Compound, Symmetry, Case, Theory, Remark, Result
rhombohedral GeTe, R3m, "polar rhombohedral structure, in uniaxial strain normal to (11-20), lateral lattice held", DFT-r2SCAN, not checked against measurements; approximate; only a few wavevectors were tested, true stress at the first instability (an elastic one) 3.36 GPa; engineering tensile strain at the first instability 4.3 %
a-In-Zn-O (cation ratio In:Zn = 5:1), -, "In atom (bonded to 6 O; 3.11 Å from the defect) at interstitial H (charge -1; as H on metal; nearest metals In at 1.7 Å, In at 2.5 Å, In at 3.1 Å, In at 3.3 Å and In at 3.4 Å)", LAK on r²SCAN geometries, "such values missed their lab check, which had only other elements; a learned potential made the glass; usually not the lowest form at this charge; includes a lasting rearrangement of the glass", quadrupole coupling C_Q of ¹¹⁵In -333 MHz
the gas-phase ligand exchange Rh(hfac)(CO)2 + BH3 → RhH(CO)2 + BH2OC(CF3)(CHC(CF3)(O)), -, hfac: hexafluoroacetylacetonate, PBE0-D3(BJ)//ωB97X-D3(BJ), not checked against measurements, reaction enthalpy at 298 K -3.1 kJ/mol
clean W(110), -, "O atom (bonded to H and O) of intact adsorbed H2O2, adsorbed at a surface density of 0.88 × 10¹⁴ per cm²", r²SCAN on r²SCAN+rVV10 geometries, "at best metastable, as a reacted form is lower", "Bader charge of O (ground state) -0.62 e; Bader charge of O (with the core hole, counting its charge) -0.57 e; adsorbate's gain of Bader electrons with the core hole (which overstates the charge transfer) 0.96"
α-cristobalite SiO2(101) with 4.9 single silanols per nm², -, "band of the O-O stretch of OH bonded to Hf and O (one mode per cell) at the reacting site after the step O-HfCl3* + H2O2 → O-HfCl2(OOH)* + HCl (earlier: HfCl4 binds at O-H and loses Cl as HCl), 1.6 nm² cell", rev-vdW-DF2, the product may have lower forms, mean length of the stretching bonds 1.494 Å
thermal atomic layer deposition of MoSi2 from Mo(PF3)6 followed by Si2H6 on the Mo/Si-terminated (110) surface of tetragonal MoSi2, -, "doses: 10 Pa for 2 s then 100 Pa for 10 s, with 5 s purges", a mean-field microkinetic model on r²SCAN+rVV10//rev-vdW-DF2 (worse than guessing on published processes), "this model missed its lab check; no growth of MoSi2; that may be false, as this functional puts deposition too far uphill", net Mo growth per cycle (100 °C) 0.00 atoms/nm²; net Si growth per cycle (100 °C) 0.00 atoms/nm²; net Mo growth per cycle (200 °C) 0.00 atoms/nm²; net Si growth per cycle (200 °C) 0.00 atoms/nm²; net Mo growth per cycle (300 °C) 0.00 atoms/nm²; net Si growth per cycle (300 °C) 0.00 atoms/nm²
amorphous In-Ga-Zn oxide (In:Ga:Zn = 2:1:2), -, "O vacancy holding one H (charge 0; as H on metal; the missing O was bonded to 2 Ga and 1 Zn; nearest metals Ga at 1.7 Å, Zn at 1.9 Å, Ga at 2.3 Å, Zn at 3.0 Å and In at 3.4 Å)", DFT-HSE06, not checked against measurements; a learned potential made the glass; it may ionize in a larger cell, energy relative to the mean of the two neighbouring charge states (positive if this form is never stable) 1.00 eV
a CuInP2S6-type monolayer of CuAlP2Se6, -, "uniform polarization reversal at fixed lattice, starting with the dipole pointing up, s is the path length over all atoms", r²SCAN+rVV10, not checked against measurements, electrostatic potential step at s = 0.25 Å (vacuum above minus below) 0.45 V; electrostatic potential step at s = 0.5 Å (vacuum above minus below) 0.36 V; electrostatic potential step at s = 0.76 Å (vacuum above minus below) 0.24 V; electrostatic potential step at s = 1.01 Å (vacuum above minus below) 0.12 V; electrostatic potential step at s = 1.27 Å (vacuum above minus below) 0.00 V
a-In-Ga-O (cation ratio In:Ga = 1:2), -, "In atom (neighbours O at 2.02, 2.16, 2.18, 2.20, 2.26 and 2.51 Å; nearest metal Ga at 3.11 Å), non-defective cell, melt-quench realization 5", r²SCAN ΔSCF, not checked against measurements; a learned potential made the glass, core-level In 3d binding-energy shift (relative to its element's mean in the defect-free film) 0.05 eV
O vacancy with 2 N in place of 2 O beside it near the interface of Al2O3 on GaN(0001), -, "0.8 Å inside the a-Al2O3 layer, measured from interface 1 with the Ga-face (0001) of GaN", DFT-HSE06, one site in one model; its depth differs with its charge; this method missed its lab check, isotropic Ga-69 hyperfine coupling of the atom with the most spin (charge state -1) 2255.9 MHz
baddeleyite (ZrO2), -, "defect pair of a Si dopant on a Zr site and a Ti dopant on a Zr site, charge +1, spin 1/2, about C1 symmetry, nucleus: Si with 4 O at 1.64 to 1.68 Å, part of the defect, 2.83 Å from the atom with the most spin", PBEsol on HSE06 geometries, "a lower, rearranged state exists; the isotropic part lacks core polarization", isotropic ²⁹Si hyperfine coupling a 17.3 MHz; axial ²⁹Si hyperfine coupling b (A∥ = a + 2b) 0.77 MHz
clean rutile SnO2 (110) surface, -, "ordered monolayer of C6H6O (R-OH → RO* + H*, R = phenyl, H* on a surface anion), surface density 2.33 molecules per nm², 1 in each cell", rev-vdW-DF2, this kind of calculation missed its lab check; sensitive to the slab's thickness, "monolayer thickness (from the uncoated surface's top atom to the molecules', not counting H) 2.6 Å"
H in an interstitial position in amorphous In-Ga-Sn-Zn oxide (In:Ga:Sn:Zn = 2:1:1:2), -, "number of atoms: 145, sample index: 6, Fermi level: CBM, reference: ½H2", HSE06 (relaxed in HSE06), a learned potential made the glass; not checked against measurements, "formation energy at the most stable site (charge +1) -1.47 eV; formation energy at the most stable site (charge -1, counting only the hydride at -1) 0.83 eV"
"the aqueous cleavage of the Si-Si bond of Si(OH)F-Si on an edge of a ten-atom cage cut from silicon and capped with H, as on a (100) face (a cluster model of silicon) by acid hydrolysis with H3O⁺", -, "3 further explicit waters, etchant at 1 mol/L, associative path", ωB97M-V/C-PCM//B3LYP-D4, "this method missed its lab check; probably too high, as the hydronium must stay beside the bond", "Gibbs energy barrier at 25 °C (largest rise from the reactants or any minimum reached first) 143.2 kJ/mol; log10 of the Eyring rate per bond in s⁻¹ (25 °C, 1 mol/L of etchant) -12.3"
an interstitial O2 molecule in amorphous In2O3, -, mean over sites beside voids, DFT-r2SCAN, a learned potential made the glass; not checked against measurements; it may sooner change its charge at most sites; a lower hop is often missed; one hop doesn't show how mobile it is; the sites that gave a value needn't be typical, "lowest single-hop barrier (charge 0, O2 moves to another place) 1.38 eV"
aminated (001)-oriented monoclinic HfO2 with surface densities of 3.8 nm⁻² for bridging NH2 and 3.8 nm⁻² for bridging OH, -, "surface O atom (bonded to 2 Hf, and to Mo of the adsorbate; accepting an H bond from O; 0.3 Å below the adsorbate-free surface's top heavy atom) beside the adsorbed product of the step N-H* + MoO2Cl2 → N-MoO2Cl* + HCl, adsorbed at a surface density of 0.95 × 10¹⁴ per cm²", PBEsol ΔSCF on r²SCAN+rVV10 geometries, "its lab check passed, but had no case like this; the surface is metastable, as it has a lower form; the product may have lower forms", "core-level O 1s binding energy (from the vacuum level of the adsorbate-free surface, calibrated to one measured line) 534.96 eV; core-level O 1s binding-energy shift (relative to the substrate's own line) 0.15 eV"
NiAl, Pm-3m, "dissolved Re, rich limits set by the pure elements or spontaneous vacancies, ignoring other compounds", DFT-r2SCAN, this method missed its lab check; this route is in doubt, "equilibrium activation energy of diffusion by Al vacancies, from its most stable site (Ni-rich) 2.98 eV; equilibrium activation energy of diffusion by Al vacancies, from its most stable site (Al-rich) 6.15 eV"
the reaction CH3CH* → CH3* + CH* on Si/Ti-terminated C54-TiSi2(131) (axes a < b < c), -, -, rev-vdW-DF2, not checked against measurements, reaction energy (each species adsorbed separately) 0.15 eV
amorphous Si3N4 with 4.3 NH2 and 4.3 NH per nm², -, "etch step (*N)SiF3 + HF(g) + NH3(g) → *NH + NH3(g) + SiF4(g) (HF breaking the last Si-N back bond, with NH3 as the proton's relay; once the site has reacted with 2 HF), at the Si that starts bonded to F at 1.58, F at 1.58, F at 1.58 and N at 1.67 Å, whose 1.67 Å bond breaks, 1.16 nm² cell", r²SCAN+rVV10, "this method missed its lab check on barriers; its edge-sharing tetrahedra may be unusually reactive; one patch of a glass that a learned potential made; one site of one small amorphous model; the surface is metastable, as it has a lower form", "activation barrier (from an intermediate) 0.63 eV; transition-state energy (relative to the separated reactants) -0.79 eV; reverse barrier (from an intermediate) 0.41 eV; overall barrier (largest rise from any state to a later one, desorption included) 1.29 eV"
a single W adatom on monolayer WS2 under 1.5% of biaxial tension, -, -, r²SCAN+rVV10, "this method missed its lab check on barriers; the adatom is metastable, as it's lower once it enters or rearranges the surface", hopping diffusion barrier in the easiest direction 0.399 eV
bare Cu(111), -, "C atom (bonded to 3 H and N; one of 8 alike) of intact adsorbed Zr(NMe2)4, coverage 0.67 per nm²", PBEsol ΔSCF on r²SCAN+rVV10 geometries, not checked against measurements, "core-level C 1s binding-energy shift (relative to C bonded to 3 H and N in gaseous Zr(NMe2)4, a mean over 8 such atoms, after adding the adsorbate-free surface's work function) -0.48 eV"
reaction Rh(EtCp)(CO)2* → Rh(EtCp)(CO)* + CO* on Rh(111) precovered with 1.3 (EtCp) per nm², -, 1.57 nm² surface supercell, RPBE//rev-vdW-DF2, -, activation barrier from the adsorbed reactant 0.18 eV; energy of the transition state relative to the gas-phase reactant -0.80 eV
Si-I, -, "defect pair of a S substitutional and interstitial F, defect charge 0, near-Cs geometry, strictly C1", HSE06 at r²SCAN's lattice, -, "bond length F-Si (at the defect, 64-site cell, one k-point) 1.624 Å; mean distance from S to 3 Si neighbours (for the defect's S, 64-site cell, one k-point) 2.307 Å"
single arsenic vacancy near the interface of fully strained Al0.25Ga0.75As on (001)-oriented GaAs, -, "d = 9.2 Å from interface 1 into GaAs, NN: 4 Ga", DFT-HSE06, one site in one model; this method missed its lab check, transition level above valence band of GaAs (+1/-1) 0.67 eV; transition level below conduction band of GaAs (+1/-1) 0.57 eV; transition level above valence band of Al0.25Ga0.75As (+1/-1) 0.81 eV; transition level below conduction band of Al0.25Ga0.75As (+1/-1) 0.76 eV